First-principles data

α-cristobalite SiO2(101) with 4.9 single silanols per nm², band of the bend of OH bonded to Ga and Si (one mode per cell) at the reacting site after the step Ga-O-H* + HfCl4 → Ga-O-HfCl3* + HCl (earlier: GaMe3 binds at O-H and loses Me as CH4, then H2O replaces the grafted group's Me with OH, releasing CH4 (twice)), 1.6 nm² cell / DFT (PBEsol) (remark: not checked against measurements; another conformer than in r2SCAN+rVV10; the product may have lower forms; rough, from few k-points) / IR intensity per cell summed over both in-plane directions 180 km/mol